At the HSE06 level, CaTa2O6 (P4/mmm) (on the lattice of SrTa2O6) shows a bulk modulus K of 206 GPa.